Computed values

Q: What does PET-OMat-S (machine-learned potential) give for a Rh4PtGa5(110) slab in P4/mmm (film 8.3 angstroms in thickness)?
A: The γ_surf is 1.10 J/m^2.